With r²SCAN, we obtain for the (010) surface of Ba2In [Pnma] (5.8 Å film) a surface formation energy of 0.34 J/m².

With r2SCAN+SOC, we obtain for a zirconium substitutional on titanium (ZrTi) (next to 3 Al, 12 Mn and 1 Ti) in Ti3Mn8Al [P3m1] (1-in-9 replacement) (remark: doubtful: it includes the strain energy of another functional's geometry) a substitution energy of 0.41 eV.

Calculations on Ni7AgAu4In4 [P-43m] with GGA-PBEsol (remark: doubtful: the cell and its end members may not have kept one structure) yield a Ni2AuIn–Ag2AuIn mixing energy (Fm-3m endmembers as reference) of 21.08 meV atom⁻¹.

Calculations on Al2PBi [I-42d] with r²SCAN yield a volume of 25.5 Å3/atom.